{"compound": "Mg3S2Te", "space_group": "#156", "method": "LDA", "minimum optical phonon frequency ω_min at the Γ point (imaginary modes negative) [1/cm]": 43.13}
{"compound": "BN", "system": "sheet", "method": "PET-MAD-S 1.6 (machine-learned potential)", "minimum optical phonon frequency ω_min at the Γ point (imaginary modes negative) [1/cm]": 696.9}